{"formula": "LaThI6", "sg": "I4/m", "xc": "r2SCAN meta-GGA", "electronic permittivity by r2SCAN": 8.23}